Calculated properties

Within DFT (r2SCAN), an O atom (neighbours Zn at 1.89 Å (which has 4 O), Zn at 1.95 Å (5 O), In at 2.02 Å (5 O); 3.09 Å from the defect) at an O vacancy (charge +2; the missing O was bonded to 1 In, 1 Ga and 2 Zn; nearest metals In at 2.4 Å, Zn at 2.4 Å, Ga at 2.6 Å, Zn at 3.0 Å and Zn at 3.2 Å) in amorphous InGaZnO4 (cooled at 270 K/ps) (remark: such values missed their lab check; a learned potential made the glass) is found to have a ¹⁷O quadrupolar coupling constant C_Q of 3.84 MHz and an EFG asymmetry parameter η of 0.66.